In-Ga-Zn oxide (amorphous, 2:1:3 metal atomic ratio), O atom (bonded to 2 In and 2 Zn; 3.31 Å from the defect) at interstitial H (charge -1; as H on metal; nearest metals Ga at 1.7 Å, Zn at 2.0 Å, Zn at 2.4 Å, Zn at 2.8 Å and Zn at 3.2 Å) by r²SCAN (remark: such values missed their lab check; a learned potential made the glass; usually not the lowest form at this charge) → ¹⁷O NMR quadrupolar coupling parameter C_Q 3.35 MHz, electric field gradient asymmetry parameter 0.46
amorphous-phase InGaZnO$_4$, O atom (bonded to 3 In and 1 Zn; 3.93 Å from the defect) at an O vacancy holding two H (charge +2; as one H on metal and a hydroxyl; the missing O was bonded to 2 Ga and 1 Zn; nearest metals Ga at 1.8 Å, Ga at 1.9 Å, Zn at 2.5 Å, Zn at 3.9 Å and Ga at 3.9 Å) by HSE06 on r2SCAN geometries (remark: such values missed their lab check; a learned potential made the glass) → ¹⁷O NMR quadrupolar coupling parameter C_Q -2.44 MHz
In-Ga-Zn oxide (amorphous, 2:1:1 metal atomic ratio), O atom (bonded to 2 In and 1 Zn; 3.13 Å from the defect) at an O vacancy holding one H (charge +1; as H on metal; the missing O was bonded to 2 Ga and 1 Zn; nearest metals Ga at 1.8 Å, Zn at 1.9 Å, Ga at 2.6 Å, Ga at 2.7 Å and Ga at 3.7 Å) by r²SCAN (remark: such values missed their lab check; a learned potential made the glass) → ¹⁷O NMR quadrupolar coupling parameter C_Q 4.34 MHz, electric field gradient asymmetry parameter 0.54
In-Ga-Zn oxide (amorphous, 1:1:4 metal atomic ratio), O atom (bonded to 1 Ga and 2 Zn; to 1 In, 1 Ga and 2 Zn without the defect; 2.75 Å from the defect) at an O vacancy (charge 0; the missing O was bonded to 2 In and 2 Zn; nearest metals In at 1.8 Å, In at 2.2 Å, Zn at 2.4 Å, Zn at 3.0 Å and Zn at 3.4 Å) by HSE06 on r2SCAN geometries (remark: such values missed their lab check; a learned potential made the glass; it may ionize in a larger cell; the sign means little, as η is near 1) → ¹⁷O NMR quadrupolar coupling parameter C_Q 3.68 MHz
amorphous-phase Ga$_2$O$_3$, O atom (bonded to 3 Ga at 1.82 to 1.98 Å) (the higher in coupling of 2 such), pristine structure from quench run 4 by r2SCAN with semicore states (remark: such values missed their lab check; a learned potential made the glass) → ¹⁷O NMR quadrupolar coupling parameter C_Q 5.48 MHz
amorphous oxide of In and Ga in the atomic ratio 1:2, O atom (bonded to 3 Ga at 1.83 to 1.89 Å), pristine structure from quench run 2 by r2SCAN with semicore states (remark: such values missed their lab check; a learned potential made the glass) → ¹⁷O NMR quadrupolar coupling parameter C_Q 5.55 MHz
In-Ga-Zn oxide (amorphous, 5:1:3 metal atomic ratio), O atom (bonded to 3 In and 1 Zn; 2.83 Å from the defect) at interstitial H (charge +1; as a hydroxyl; nearest metals Zn at 2.3 Å, Zn at 2.6 Å, In at 2.6 Å, In at 2.6 Å and Ga at 2.8 Å) by r²SCAN (remark: such values missed their lab check; a learned potential made the glass) → ¹⁷O NMR quadrupolar coupling parameter C_Q -1.72 MHz, electric field gradient asymmetry parameter 0.35
In-Ga-Zn oxide (amorphous, 1:3:2 metal atomic ratio), O atom (bonded to 2 Ga and 2 Zn; 3.54 Å from the defect) at an O vacancy holding one H (charge +1; as H on metal; the missing O was bonded to 3 Ga; nearest metals Ga at 1.7 Å, Ga at 1.9 Å, Ga at 2.0 Å, Zn at 3.5 Å and Zn at 3.5 Å) by HSE06 on r2SCAN geometries (remark: such values missed their lab check; a learned potential made the glass; the sign means little, as η is near 1) → ¹⁷O NMR quadrupolar coupling parameter C_Q -3.41 MHz
In-Ga-Zn oxide (amorphous, 4:2:3 metal atomic ratio), O atom (bonded to 3 In and 1 Ga; 3.55 Å from the defect) at interstitial H (charge -1; as H on metal; nearest metals In at 1.7 Å, In at 2.1 Å, Zn at 2.9 Å, Ga at 3.0 Å and In at 3.1 Å) by r²SCAN (remark: such values missed their lab check; a learned potential made the glass; usually not the lowest form at this charge) → ¹⁷O NMR quadrupolar coupling parameter C_Q 1.47 MHz, electric field gradient asymmetry parameter 0.56
amorphous oxide of Ga and Zn in the atomic ratio 1:2, O atom (bonded to 1 Ga and 2 Zn; 3.44 Å from the defect) at an O vacancy holding one H (charge -1; as H on metal; the missing O was bonded to 4 Zn; nearest metals Zn at 1.6 Å, Zn at 1.8 Å, Zn at 1.9 Å, Zn at 2.1 Å and Zn at 2.9 Å) by HSE06 on r2SCAN geometries (remark: such values missed their lab check; a learned potential made the glass; it may ionize in a larger cell; metals trap two of the electrons, and in HSE06 such forms are almost never as stable as charge +1) → ¹⁷O NMR quadrupolar coupling parameter C_Q 4.05 MHz
In-Ga-Zn oxide (amorphous, 3:1:1 metal atomic ratio), O atom (bonded to 4 In; 2.86 Å from the defect) at an O vacancy holding one H (charge +1; as H on metal; the missing O was bonded to 3 In and 1 Ga; nearest metals Ga at 1.7 Å, In at 2.3 Å, In at 2.6 Å, In at 2.7 Å and In at 3.3 Å) by r²SCAN (remark: such values missed their lab check; a learned potential made the glass) → ¹⁷O NMR quadrupolar coupling parameter C_Q 1.85 MHz, electric field gradient asymmetry parameter 0.76
amorphous In-Ga-Zn oxide (In:Ga:Zn = 1:1:2), O atom (bonded to 1 In and 3 Zn; 3.27 Å from the defect) at an O vacancy (charge 0; the missing O was bonded to 1 In, 1 Ga and 2 Zn; nearest metals Ga at 1.7 Å, Zn at 1.7 Å, In at 1.8 Å, Zn at 2.3 Å and In at 3.4 Å) by LAK on r2SCAN geometries (remark: such values missed their lab check; a learned potential made the glass) → ¹⁷O NMR quadrupolar coupling parameter C_Q 3.41 MHz
amorphous oxide of Ga and Zn in the atomic ratio 1:1, O atom (bonded to 2 Ga and 2 Zn; 2.66 Å from the defect) at an O vacancy holding two H (charge +2; as one H on metal and a hydroxyl; the missing O was bonded to 2 Ga and 1 Zn; nearest metals Ga at 1.7 Å, Ga at 2.1 Å, Zn at 2.2 Å, Zn at 3.3 Å and Zn at 3.5 Å) by r²SCAN (remark: such values missed their lab check; a learned potential made the glass) → ¹⁷O NMR quadrupolar coupling parameter C_Q 2.22 MHz, electric field gradient asymmetry parameter 0.80
amorphous In-Ga oxide (In:Ga = 3:1), O atom (bonded to 4 In at 2.09 to 2.24 Å), defect-free, quenched sample 2 by HSE06 on r2SCAN geometries (remark: such values missed their lab check; a learned potential made the glass) → ¹⁷O NMR quadrupolar coupling parameter C_Q 3.05 MHz
In-Ga-Zn oxide (amorphous, 4:1:1 metal atomic ratio), O atom (bonded to 2 In and 2 Zn; 2.66 Å from the defect) at an O vacancy holding one H (charge +1; as H on metal; the missing O was bonded to 2 In, 1 Ga and 1 Zn; nearest metals Ga at 2.0 Å, Zn at 2.2 Å, In at 2.4 Å, In at 2.6 Å and In at 2.8 Å) by r²SCAN (remark: such values missed their lab check; a learned potential made the glass) → ¹⁷O NMR quadrupolar coupling parameter C_Q 2.97 MHz, electric field gradient asymmetry parameter 0.70
amorphous-phase In$_2$O$_3$, O atom (bonded to 4 In; 3.58 Å from the defect) at interstitial H (charge -1; as a hydroxyl; nearest metals In at 2.7 Å, In at 2.9 Å, In at 2.9 Å, In at 3.0 Å and In at 3.2 Å) by LAK on r2SCAN geometries (remark: such values missed their lab check; a learned potential made the glass; the structure isn't a minimum in HSE06; it may ionize in a larger cell; metals trap two of the electrons, and in HSE06 such forms are almost never as stable as charge +1; includes a lasting rearrangement of the glass) → ¹⁷O NMR quadrupolar coupling parameter C_Q 2.75 MHz
amorphous oxide of In and Ga in the atomic ratio 1:5, O atom (bonded to 3 Ga; 3.28 Å from the defect) at interstitial H (charge -1; as a hydroxyl; nearest metals Ga at 2.5 Å, In at 2.5 Å, Ga at 2.5 Å, Ga at 2.8 Å and In at 2.9 Å) by HSE06 on r2SCAN geometries (remark: such values missed their lab check; a learned potential made the glass; metals trap two of the electrons, and in HSE06 such forms are almost never as stable as charge +1) → ¹⁷O NMR quadrupolar coupling parameter C_Q 5.09 MHz
In-Ga-Zn oxide (amorphous, 2:1:2 metal atomic ratio), O atom (bonded to 1 In, 1 Ga and 1 Zn; 2.68 Å from the defect) at interstitial H (charge -1; as H on metal; nearest metals In at 1.8 Å, In at 2.0 Å, In at 3.0 Å, Ga at 3.0 Å and Zn at 3.2 Å) by HSE06 on r2SCAN geometries (remark: such values missed their lab check; a learned potential made the glass; usually not the lowest form at this charge) → ¹⁷O NMR quadrupolar coupling parameter C_Q -5.76 MHz
In-Ga-Zn oxide (amorphous, 3:1:2 metal atomic ratio), O atom (bonded to 3 In and 1 Zn at 2.12 to 2.24 Å), pristine structure from quench run 7 by r²SCAN (remark: such values missed their lab check; a learned potential made the glass) → ¹⁷O NMR quadrupolar coupling parameter C_Q -3.02 MHz, electric field gradient asymmetry parameter 0.59
In-Ga-Zn oxide (amorphous, 1:2:1 metal atomic ratio), O atom (bonded to 1 In and 2 Ga at 1.80 to 2.12 Å), pristine structure from quench run 2 by HSE06 on r2SCAN geometries (remark: such values missed their lab check; a learned potential made the glass) → ¹⁷O NMR quadrupolar coupling parameter C_Q 4.66 MHz
In-Ga-Zn oxide (amorphous, 5:1:6 metal atomic ratio), O atom (bonded to 2 In and 2 Zn; 3.38 Å from the defect) at an O vacancy holding two H (charge 0; as two H on metals; the missing O was bonded to 1 In, 1 Ga and 1 Zn; nearest metals Zn at 1.9 Å, Ga at 1.9 Å, In at 2.3 Å, Zn at 3.4 Å and Zn at 3.5 Å) by LAK on r2SCAN geometries (remark: such values missed their lab check; a learned potential made the glass; the sign means little, as η is near 1) → ¹⁷O NMR quadrupolar coupling parameter C_Q 3.30 MHz
In-Ga-Zn oxide (amorphous, 2:2:1 metal atomic ratio), O atom (bonded to 2 In and 1 Ga; 3.15 Å from the defect) at interstitial H (charge -1; as H on metal; nearest metals In at 1.9 Å, In at 1.9 Å, Zn at 3.0 Å, Ga at 3.3 Å and In at 3.4 Å) by r²SCAN (remark: such values missed their lab check; a learned potential made the glass; usually not the lowest form at this charge) → ¹⁷O NMR quadrupolar coupling parameter C_Q 2.75 MHz, electric field gradient asymmetry parameter 0.45
amorphous oxide of Ga and Zn in the atomic ratio 2:1, O atom (bonded to 2 Ga; to 2 Ga and 1 Zn without the defect; 2.49 Å from the defect) at an O vacancy holding two H (charge +2; as one H on metal and a hydroxyl; the missing O was bonded to 3 Ga; nearest metals Ga at 1.6 Å, Ga at 2.0 Å, Ga at 2.7 Å, Ga at 3.4 Å and Ga at 3.4 Å) by r²SCAN (remark: such values missed their lab check; a learned potential made the glass; includes a lasting rearrangement of the glass) → ¹⁷O NMR quadrupolar coupling parameter C_Q -6.04 MHz, electric field gradient asymmetry parameter 0.25
amorphous oxide of Ga and Zn in the atomic ratio 5:1, O atom (bonded to 3 Ga at 1.81 to 2.02 Å), pristine structure from quench run 1 by r²SCAN (remark: such values missed their lab check; a learned potential made the glass) → ¹⁷O NMR quadrupolar coupling parameter C_Q 5.51 MHz, electric field gradient asymmetry parameter 0.20
In-Ga-Zn oxide (amorphous, 1:3:6 metal atomic ratio), O atom (bonded to 1 Ga and 2 Zn; 3.85 Å from the defect) at an O vacancy holding one H (charge -1; as H on metal; the missing O was bonded to 1 Ga and 3 Zn; nearest metals Zn at 1.4 Å, Zn at 1.4 Å, Zn at 1.6 Å, Zn at 3.4 Å and Zn at 3.4 Å) by LAK on r2SCAN geometries (remark: such values missed their lab check; a learned potential made the glass; metals trap two of the electrons, and in HSE06 such forms are almost never as stable as charge +1) → ¹⁷O NMR quadrupolar coupling parameter C_Q 5.20 MHz
In-Ga-Zn oxide (amorphous, 10:1:1 metal atomic ratio), O atom (neighbours In at 2.09 Å (which has 5 O), In at 2.10 Å (5 O), In at 2.21 Å (6 O); 2.7 Å from the defect) at an O vacancy holding one H (charge +1; as H on metal; the missing O was bonded to 3 In and 1 Zn; nearest metals In at 2.1 Å, In at 2.2 Å, Zn at 2.4 Å, In at 2.8 Å and In at 3.4 Å) by HSE06 on r2SCAN geometries (remark: such values missed their lab check; a learned potential made the glass) → ¹⁷O NMR quadrupolar coupling parameter C_Q 1.70 MHz, electric field gradient asymmetry parameter 0.33
amorphous In-Zn oxide (In:Zn = 1:1), O atom (bonded to 2 In and 2 Zn; 3.61 Å from the defect) at interstitial H (charge +1; as a hydroxyl; nearest metals Zn at 2.2 Å, Zn at 2.3 Å, In at 2.4 Å, Zn at 2.8 Å and In at 2.9 Å) by LAK on r2SCAN geometries (remark: such values missed their lab check; a learned potential made the glass; the sign means little, as η is near 1) → ¹⁷O NMR quadrupolar coupling parameter C_Q -1.36 MHz
amorphous oxide of In and Zn in the atomic ratio 1:3, O atom (bonded to 2 In and 2 Zn at 1.97 to 2.21 Å), pristine structure from quench run 2 by r2SCAN with semicore states (remark: such values missed their lab check; a learned potential made the glass; the sign means little, as η is near 1) → ¹⁷O NMR quadrupolar coupling parameter C_Q 2.53 MHz
In-Ga-Zn oxide (amorphous, 3:2:1 metal atomic ratio), O atom (bonded to 1 In and 3 Ga; to 1 In and 2 Ga without the defect; 3.09 Å from the defect) at interstitial H (charge -1; as H on metal; nearest metals Ga at 1.6 Å, In at 2.5 Å, In at 2.7 Å, Ga at 3.2 Å and Ga at 3.3 Å) by LAK on r2SCAN geometries (remark: such values missed their lab check; a learned potential made the glass; usually not the lowest form at this charge; includes a lasting rearrangement of the glass) → ¹⁷O NMR quadrupolar coupling parameter C_Q -2.73 MHz